* NiPt2 (Pnma, orthorhombic): r2SCAN with spin–orbit coupling magnetocrystalline anisotropy constant 2.27 MJ/m³, MCA energy 0.60 meV per magnetic atom, anisotropy field 13 T, magnetic hardness parameter 3.74, BH_max limit 40 kJ/m³
* Co4NiIr4 (I4/mmm, tetragonal): r2SCAN with spin–orbit coupling magnetocrystalline anisotropy constant 3.07 MJ/m³, MCA energy 0.54 meV per magnetic atom
* V4Fe3Co (P4/mmm, tetragonal): r2SCAN with spin–orbit coupling magnetocrystalline anisotropy constant -0.024 MJ/m³, MCA energy -0.0018 meV per magnetic atom
* CaCo2Zn9 (I41/amd, tetragonal): r2SCAN with spin–orbit coupling magnetocrystalline anisotropy constant -0.0047 MJ/m³, MCA energy -0.0026 meV per magnetic atom
* Sc2HfCo (Cmcm, orthorhombic): r2SCAN with spin–orbit coupling magnetocrystalline anisotropy constant 0.23 MJ/m³, MCA energy 0.11 meV per magnetic atom
* MnSnTe4 (P2/m): r2SCAN with spin–orbit coupling magnetocrystalline anisotropy constant 1.70 MJ/m³, MCA energy 1.9 meV per magnetic atom
* NiRh4Pd (P4/mmm): r2SCAN with spin–orbit coupling magnetocrystalline anisotropy constant -0.66 MJ/m³, MCA energy -0.11 meV per magnetic atom
* MgZn2MnO4 (I-42m, tetragonal): r2SCAN with spin–orbit coupling magnetocrystalline anisotropy constant 0.0011 MJ/m³, MCA energy 0.0006 meV per magnetic atom
* TiFeCo2 (P4/mmm, tetragonal): r2SCAN with spin–orbit coupling magnetocrystalline anisotropy constant -0.69 MJ/m³, MCA energy -0.071 meV per magnetic atom
* Co7B3 (P63mc, hexagonal): r2SCAN with spin–orbit coupling magnetocrystalline anisotropy constant 0.18 MJ/m³, MCA energy 0.015 meV per magnetic atom, anisotropy field 0.37 T, magnetic hardness parameter 0.39, BH_max limit 255 kJ/m³
* NiCu (P-6m2): r2SCAN with spin–orbit coupling magnetocrystalline anisotropy constant -0.090 MJ/m³, MCA energy -0.012 meV per magnetic atom
* VNi4Al3 (P4/mmm, tetragonal): r2SCAN with spin–orbit coupling magnetocrystalline anisotropy constant 0.067 MJ/m³, MCA energy 0.039 meV per magnetic atom
* MgTi5Co4 (P4/mmm, tetragonal): r2SCAN with spin–orbit coupling magnetocrystalline anisotropy constant -0.074 MJ/m³, MCA energy -0.017 meV per magnetic atom
* Hf2Co3Ir (R-3m, rhombohedral): r2SCAN with spin–orbit coupling magnetocrystalline anisotropy constant -4.18 MJ/m³, MCA energy -0.76 meV per magnetic atom
* V2Ni9Sb (P4/mmm): r2SCAN with spin–orbit coupling magnetocrystalline anisotropy constant 0.0032 MJ/m³, MCA energy 0.0014 meV per magnetic atom
* MnCu3 (Pmmn): r2SCAN with spin–orbit coupling magnetocrystalline anisotropy constant 0.040 MJ/m³, MCA energy 0.012 meV per magnetic atom, anisotropy field 0.10 T, magnetic hardness parameter 0.23, BH_max limit 72 kJ/m³
* MnFe2Rh3 (P4/mmm, tetragonal): r2SCAN with spin–orbit coupling magnetocrystalline anisotropy constant -0.20 MJ/m³, MCA energy -0.034 meV per magnetic atom
* CrAu4 (I4/m, tetragonal): r2SCAN with spin–orbit coupling magnetocrystalline anisotropy constant -0.45 MJ/m³, MCA energy -0.24 meV per magnetic atom
* LaMnPt2 (R-3m, rhombohedral): r2SCAN with spin–orbit coupling magnetocrystalline anisotropy constant 1.36 MJ/m³, MCA energy 0.72 meV per magnetic atom
* Sc2Mn3Fe (Cmcm): r2SCAN with spin–orbit coupling magnetocrystalline anisotropy constant 0.45 MJ/m³, MCA energy 0.068 meV per magnetic atom, anisotropy field 2.7 T, magnetic hardness parameter 1.80
* MnFe5Al6 (Cmmm, orthorhombic): r2SCAN with spin–orbit coupling magnetocrystalline anisotropy constant 0.045 MJ/m³, MCA energy 0.0073 meV per magnetic atom
* Ti2FeP (P21/m, monoclinic): r2SCAN with spin–orbit coupling magnetocrystalline anisotropy constant 0.082 MJ/m³, MCA energy 0.029 meV per magnetic atom
* HfTi4In (Cmmm, orthorhombic): r2SCAN with spin–orbit coupling magnetocrystalline anisotropy constant 0.40 MJ/m³, MCA energy 0.070 meV per magnetic atom
* Fe3Co3Ge2 (Pmmm, orthorhombic): r2SCAN with spin–orbit coupling magnetocrystalline anisotropy constant 0.17 MJ/m³, MCA energy 0.017 meV per magnetic atom, anisotropy field 0.30 T, magnetic hardness parameter 0.32, BH_max limit 273 kJ/m³